non-crystalline InGaZnO<sub>4</sub>, O atom (neighbours Ga at 1.80 Å (which has 4 O), Zn at 1.86 Å (4 O), Zn at 1.94 Å (4 O); 2.52 Å from the defect) at an O vacancy (charge +2; the missing O was bonded to 1 In, 1 Ga and 1 Zn; nearest metals In at 1.7 Å, Zn at 2.1 Å, Zn at 3.0 Å, Ga at 3.1 Å and Ga at 3.4 Å)
functional: LAK on r2SCAN geometries
remark: such values missed their lab check; a learned potential made the glass; includes a lasting rearrangement of the glass
C_Q (e²qQ/h) of ¹⁷O: 4.45 MHz
EFG asymmetry parameter η: 0.17

a-In–Ga–Zn–O with cation ratio In:Ga:Zn = 5:1:3, O atom (bonded to 3 In and 1 Ga; 2.84 Å from the defect) at an O vacancy (charge +2; the missing O was bonded to 1 In, 1 Ga and 2 Zn; nearest metals Zn at 2.0 Å, Zn at 2.3 Å, In at 2.6 Å, Ga at 2.9 Å and Ga at 3.2 Å)
functional: r2SCAN
remark: such values missed their lab check; a learned potential made the glass; includes a lasting rearrangement of the glass; the sign means little, as η is near 1
C_Q (e²qQ/h) of ¹⁷O: 2.47 MHz
EFG asymmetry parameter η: 0.91

a-In–Ga–Zn–O with cation ratio In:Ga:Zn = 3:2:1, O atom (bonded to 1 In and 2 Ga; 3.94 Å from the defect) at an O vacancy (charge 0; the missing O was bonded to 2 In and 2 Ga; nearest metals In at 2.1 Å, In at 2.1 Å, Ga at 2.1 Å, Ga at 2.4 Å and In at 3.5 Å)
functional: HSE06 on r2SCAN geometries
remark: such values missed their lab check; a learned potential made the glass
C_Q (e²qQ/h) of ¹⁷O: 3.08 MHz

amorphous In-Ga-Zn oxide (In:Ga:Zn = 4:1:1), O atom (bonded to 1 In and 2 Ga at 1.83 to 2.11 Å), defect-free, quenched sample 2
functional: r2SCAN
remark: such values missed their lab check; a learned potential made the glass
C_Q (e²qQ/h) of ¹⁷O: 4.29 MHz
EFG asymmetry parameter η: 0.80

amorphous In-Ga-Zn oxide (In:Ga:Zn = 2:1:1), O atom (neighbours Ga at 1.92 Å (which has 6 O), In at 2.01 Å (5 O), In at 2.06 Å (4 O); 3.33 Å from the defect) at an O vacancy holding one H (charge -1; as H on metal; the missing O was bonded to 3 In and 1 Zn; nearest metals Zn at 1.9 Å, In at 2.2 Å, In at 2.2 Å, In at 2.8 Å and Zn at 3.5 Å)
functional: r2SCAN
remark: such values missed their lab check; a learned potential made the glass; it may ionize in a larger cell; metals trap two of the electrons, and in HSE06 such forms are almost never as stable as charge +1
C_Q (e²qQ/h) of ¹⁷O: 4.18 MHz
EFG asymmetry parameter η: 0.52

a-In–Ga–Zn–O with cation ratio In:Ga:Zn = 3:1:2, O atom (bonded to 1 In, 1 Ga and 2 Zn; 2.72 Å from the defect) at an O vacancy holding one H (charge +1; as H on metal; the missing O was bonded to 2 In, 1 Ga and 1 Zn; nearest metals Zn at 2.0 Å, In at 2.1 Å, Ga at 2.3 Å, In at 2.5 Å and Zn at 3.2 Å)
functional: HSE06 on r2SCAN geometries
remark: such values missed their lab check; a learned potential made the glass
C_Q (e²qQ/h) of ¹⁷O: 3.32 MHz

a-In–Ga–Zn–O with cation ratio In:Ga:Zn = 1:3:2, O atom (bonded to 1 In, 1 Ga and 2 Zn at 1.85 to 2.15 Å), pristine, quenched model 2
functional: HSE06 on r2SCAN geometries
remark: such values missed their lab check; a learned potential made the glass
C_Q (e²qQ/h) of ¹⁷O: 1.92 MHz

a-In–Ga–Zn–O with cation ratio In:Ga:Zn = 1:1:2, O atom (bonded to 1 In, 1 Ga and 1 Zn at 1.85 to 2.13 Å), pristine, quenched model 3
functional: r2SCAN
remark: such values missed their lab check; a learned potential made the glass
C_Q (e²qQ/h) of ¹⁷O: 4.40 MHz
EFG asymmetry parameter η: 0.69

a-In–Ga–Zn–O with cation ratio In:Ga:Zn = 2:1:3, O atom (bonded to 1 In, 1 Ga and 1 Zn; 2.82 Å from the defect) at an O vacancy holding one H (charge -1; as H on metal; the missing O was bonded to 2 In, 1 Ga and 1 Zn; nearest metals In at 2.1 Å, Zn at 2.1 Å, Ga at 2.1 Å, In at 2.2 Å and Zn at 3.3 Å)
functional: HSE06 on r2SCAN geometries
remark: such values missed their lab check; a learned potential made the glass; metals trap two of the electrons, and in HSE06 such forms are almost never as stable as charge +1; includes a lasting rearrangement of the glass; the sign means little, as η is near 1
C_Q (e²qQ/h) of ¹⁷O: -2.84 MHz

a-In–Ga–Zn–O with cation ratio In:Ga:Zn = 4:2:3, O atom (bonded to 2 In and 2 Zn; 3.31 Å from the defect) at interstitial H (charge -1; as a hydroxyl; nearest metals Zn at 2.4 Å, In at 2.6 Å, In at 2.6 Å, In at 3.0 Å and In at 3.0 Å)
functional: r2SCAN
remark: such values missed their lab check; a learned potential made the glass; it may ionize in a larger cell; metals trap two of the electrons, and in HSE06 such forms are almost never as stable as charge +1; includes a lasting rearrangement of the glass
C_Q (e²qQ/h) of ¹⁷O: -2.59 MHz
EFG asymmetry parameter η: 0.58

a-In–Ga–Zn–O with cation ratio In:Ga:Zn = 1:3:6, O atom (bonded to 2 Ga and 2 Zn; 2.76 Å from the defect) at an O vacancy holding two H (charge +2; as one H on metal and a hydroxyl; the missing O was bonded to 1 Ga and 3 Zn; nearest metals Ga at 1.7 Å, Zn at 2.0 Å, Zn at 2.1 Å, Zn at 2.4 Å and Ga at 3.3 Å)
functional: LAK on r2SCAN geometries
remark: such values missed their lab check; a learned potential made the glass; includes a lasting rearrangement of the glass; the sign means little, as η is near 1
C_Q (e²qQ/h) of ¹⁷O: 2.93 MHz